Simulation summary

At the PBEsol ΔSCF on HSE06 geometries level, a Hf atom (bonded to 6 O at 1.90 to 2.42 Å; 2.1 Å from the defect's centre; 1.5 Å into the monoclinic HfO2 from the interface) at an O vacancy (charge 0; 3.4 Å into the monoclinic HfO2 from the interface) in a stack of monoclinic-phase (001) HfO2 on top of a-SiO2 (remark: atoms' shifts narrowly missed their lab check; one small model of the interface; the frozen core made Hf's shifts 21% too large in test molecules) shows a core-level Hf 4f binding-energy shift (relative to the mean line inside the monoclinic HfO2 without the defect) of -0.84 eV, an initial-state part of the Hf 4f shift (relative to the mean line inside the monoclinic HfO2 without the defect) of -0.56 eV and a final-state (screening) part of the Hf 4f shift (relative to the mean line inside the monoclinic HfO2 without the defect) of -0.28 eV.

According to PBEsol ΔSCF on r2SCAN geometries, a Hf atom (bonded to 6 O at 2.00 to 2.30 Å; bonded to the added O; 2.7 Å into the amorphous HfO2 from the electrode's outer plane) at interstitial O (1.8 Å into the amorphous HfO2 from the electrode's outer plane) in a stack of Ti3AlC(001)/amorphous HfO2/Ti3AlC(001) (remark: atoms' shifts narrowly missed their lab check; one small model of the interface; the stack's own moments are left out; without the defect, a final state screened by an electron from the metal, up to 1 eV under the poorly screened one; a final state screened by an electron from the metal, up to 1 eV under the poorly screened one; the frozen core made Hf's shifts 21% too large in test molecules) has a core-level Hf 4f binding-energy shift (relative to the same atom without the defect) of 0.38 eV, an initial-state part of the Hf 4f shift (relative to the same atom without the defect) of 0.06 eV and a final-state (screening) part of the Hf 4f shift (relative to the same atom without the defect) of 0.32 eV.

At the r2SCAN ΔSCF level, a carbon–lithium defect pair (C_{O}–Li_{i}) in baddeleyite-type HfO2 (charge -1, on the O site with 4 Hf at 2.14 to 2.25 Å, atom: Hf with 6 O at 2.11 to 2.31 Å, 1 C at 2.13 Å and 1 Li at 2.40 Å, 2.1 Å from the defect) (remark: such values missed their lab check, which had only other elements; the frozen core may make Hf's shifts 10 to 20% too large) shows a core-level Hf 4f binding-energy shift (relative to the perfect crystal) of -1.24 eV, an initial-state part of the Hf 4f shift (relative to the perfect crystal) of -0.88 eV and a final-state (screening) part of the Hf 4f shift (relative to the perfect crystal) of -0.36 eV.

According to PBEsol ΔSCF on r2SCAN geometries, a lanthanum–lanthanum defect pair (La_{Hf}–La_{Zr}) in HfO4Zr (Pc) (polar orthorhombic phase, Hf and Zr in alternate (001) planes, charge 0, atom: Hf with 7 O at 2.03 to 2.31 Å, 3.6 Å from the defect) (remark: such values missed their lab check, which had only other elements; the frozen core may make Hf's shifts 10 to 20% too large) has a core-level Hf 4f binding-energy shift (relative to the perfect crystal) of -0.27 eV.